According to LDA (VWN), MoIr in P-3m1 (on the lattice of RuIr) has a density of states within about 0.2 eV of the Fermi level of 0.819 states/eV per atom and a mean Fermi velocity of 4.817 10⁵ m/s.